Computed values

substrate-free 1L 2H-MoS2 with one Bi adatom
functional: HSE06
remark: the carrier is lower when delocalised; such values missed their lab check
ε(-1/0) − Ev: 2.70 eV
Ec − ε(-1/0): -0.48 eV
absolute (0/-1) transition level (vacuum level = 0): -3.68 eV

the aqueous cleavage of the Si-N bond of Si(NH2)3-NHSi(NH2)3 (a cluster model of silicon nitride) by H3PO4, 3 further explicit waters, etchant at 1 mol/L, associative path
functional: B3LYP-D4/C-PCM
remark: this method missed its lab check; probably overstates the barrier, as another protonated group would leave first; ωB97M-V's Si-N barriers are far below those from measured etch rates
free-energy increase ΔG at 25 °C between the two states identified by ωB97M-V as setting the barrier: 24.9 kJ/mol

4H-SiC, vacancy–F defect pair (V(Si)–F(C)), 4H polytype, charge -2, spin 1/2, on the hexagonal site of Si and the quasi-cubic site of C, about C1 symmetry, nucleus: Si with 4 C at 1.84 to 1.89 Å, 1.84 Å from the atom with the most spin
functional: PBEsol on HSE06 geometries
site spin magnetisation (Voronoi-cell integration): 0.012 electrons

yttrium-doped wurtzite GaN (8.33% of cation sites), (0001)-oriented film at -2% biaxial strain, single Ga44Y4N48 special quasirandom structure
functional: r2SCAN+rVV10
remark: this method missed its lab check
high-frequency dielectric constant perpendicular to the c axis: 5.47
ε∞,∥: 5.75

adsorbed Cu monomer on clean θ-TaN(0001) (Ta-terminated), unreacted with the surface
functional: PBEsol
remark: the same calculation in r2SCAN+rVV10 missed its lab check
energy released on adsorbing a free atom from vacuum (positive if exothermic): 4.09 eV

gas-phase dissociative ionization e⁻ + MoO2(NMe2) → MoO(NMe2)⁺ + O + 2 e⁻
functional: r2SCAN-D4//ωB97X-D3(BJ)
remark: not checked against measurements
thermodynamic threshold energy at 0 K: 14.09 eV

pristine TiN(100), reaction Mo(NMe2)4 → C8H23MoN4* + H* (by C-H scission, on the surface's metal atoms; Mo(NMe2)4 = tetrakis(dimethylamido)molybdenum) at a full inhibitor layer of acetylacetone (enol) (bound by Hacac → C5H7O2* + ½ H2; 3.4 per nm²), 1.78 nm² surface unit cell, gas-phase pressure of 10 Pa
functional: transition-state theory on rev-vdW-DF2//r2SCAN+rVV10
remark: not checked against measurements; from a constrained structure, not a true saddle; its electronic state is in doubt; with estimated vibrations
activation energy for reaction out of the adsorbed state from the Arrhenius equation at 250 °C: 3.53 eV
log10 of the rate constant from the adsorbed state in s⁻¹ at 250 °C: -26.0
decadic logarithm of the reaction probability per incident molecule at 250 °C: -41.0

gas-phase dissociative electron attachment e⁻ + Ru(C2Me2)(CO)4 → Ru(CO)4⁻ + MeC≡CMe, C2Me2: 2-butyne
functional: ωB97M-V//ωB97X-D3(BJ)
remark: not checked against measurements
thermodynamic threshold energy at 0 K: -0.60 eV